The band of the O-H stretch of OH bonded to Hf and Si (one mode per cell) at the reacting site after the step Hf-O-H* + GaMe3 → Hf-O-GaMe2* + CH4 (earlier: HfCl4 binds at O-H and loses Cl as HCl, then H2O replaces the grafted group's Cl with OH, releasing HCl (three times)) on OH-terminated α-cristobalite SiO2(101) with 4.9 single Si-OH groups per nm² (cell area 1.6 nm²) was studied in rev-vdW-DF2 (remark: not checked against measurements; the product may have lower forms), where its infrared intensity per cell for polarization perpendicular to the surface equals 15 km/mol.

The band of the Hf-N stretch of N bonded to two C and Hf (mixed with the rock of CH3 bonded to C; 2 modes per cell) at the reacting site after the step Hf(NEtMe)4 → Hf(NEtMe)3* + NEtMe* on bare Si(100), with buckled dimers (p(2×2)) (1.2 nm² cell) was studied in PBEsol (remark: not checked against measurements; the product may have lower forms; rough, from few k-points), where its infrared band strength per cell, summed over the two in-plane axes equals 74 km/mol.